[DFT-PBEsol] NiAl3 in R-3m, -1.5% biaxial strain in the (0001) plane: theoretical bandgap = 0.00 eV [experimental value: unstrained NiAl3 (Pnma): band gap 0 eV (metallic, no gap)]
[DFT (LDA)] ClScTe, 2D sheet, uniaxial strain ε_yy = +1.2%, y in-plane and ⊥ shortest lattice vector: minimum optical phonon frequency ω_min at the Γ point (imaginary modes negative) = 30.32 cm^-1
[DFT-PBE] titanium orthosilicate in Pmma, No. 51, (001) biaxial strain, ε = +1.5% (remark: doubtful): effective mass of electrons = 1.38 m₀
[DFT-PBEsol] Cu₄OS in P-43m, No. 215, +2% strain along [111], no Poisson relaxation (remark: doubtful): average electronic part of the relative permittivity = 9.533, zero-frequency electronic refractive index (directional average) = 3.088
[PET-OMAD-S+D3(BJ) (machine-learned potential)] As₂Br₂ScV in Pm, No. 6, uniaxial [010] strain of +0.5%: mean atomic volume = 20.9 Å3/atom
[DFT-PBEsol] PbCdSSe in Pmm2: unit cell dimension a = 4.205 Å, b lattice parameter = 5.658 Å, c = 4.249 Å, mass per unit volume = 7.074 g/cc, average nearest-neighbor distance = 2.720 Å
[DFT (LDA)] rubidium in Im-3m, No. 229: mean density of states in a window of roughly ±0.2 eV centred on E_F = 0.807 states/eV per atom, mean Fermi speed = 7.385 10⁵ m/s, shear modulus (VRH average) = 2.29 GPa, VRH Young's modulus = 6.19 GPa, elastic constant C11 = 8.69 GPa, elastic constant C12 = 6.27 GPa [experimental value: shear modulus 0.91 GPa (bcc, 298 K, annealed), Young's modulus 2.4 GPa (bcc, 298 K), C11 2.96 GPa (cubic, single crystal, 170 K), C12 2.5 GPa (bcc, 298 K)]
[DFT-PBE] Br₃CuPRb₄ in P-6m2, No. 187, under an applied pressure of 1 GPa: mean atomic volume = 39.3 Å3/atom
[PET-MAD-S 1.6 (machine-learned potential)] ordered TiSi₀.₅Ge₀.₅ in C2/m, No. 12, (001) biaxial strain, ε = -1.2%: strain energy per atom = 1.727 meV atom⁻¹, mean in-plane normal stress in the tension-positive convention = -2.097 GPa
[HSE06@PBE] Cs2PbSnCl6 in P4/mmm (remark: doubtful: differences from other cells or methods may come from unequal k-meshes, smearings or other settings): theoretical E_g^dir = 1.996 eV
[DFT (r2SCAN)] rock-salt tin telluride: v_L (polycrystal) = 3.552 km s⁻¹, polycrystalline shear wave velocity = 2.063 km s⁻¹, Debye temperature from elastic constants = 213.9 K [experimental value: longitudinal speed of sound 3.005 km/s, transverse speed of sound 1838 m/s, Debye temperature 132 K (cubic)]
[LAK] O₆Pb₂SnTi in Pmm2, No. 25, (001) biaxial strain, ε = +0.5%: theoretical E_g^dir = 2.685 eV
[rSCAN] AlLaNb₂O₈ in Cm, No. 8: effective mass of electrons = 1.27 m₀
[DFT (r2SCAN)] ordered GaP₀.₅As₀.₂₅Sb₀.₂₅ in Cm, No. 8: mean atomic volume = 22.9 Å3/atom
[DFT (LDA)] aluminum nitride, 2D sheet: minimum optical phonon frequency ω_min at the Γ point (imaginary modes negative) = 438.7 cm^-1
[DFT-PBE] PdNi2 in I4/mmm: total magnetic moment per atom = 0.56 μB/atom